Simulation summary

intermetallic Sc2PdGa3 (space group P6_3/mmc), neutral H in an interstitial position (H_{i}), 36-atom supercell by DFT-r2SCAN → largest displacement of a host atom 0.120 Å
Ga4As3Sb (space group P1), Fe substituting for Ga (site 8 of 8), 1 in 16 by DFT-r2SCAN → lattice parameter along the a axis 4.038 Å, lattice constant b 7.094 Å, cell parameter along the c axis 14.08 Å, average distance from the dopant site to its 4 nearest neighbors 2.461 Å, volume change per atom -0.376 %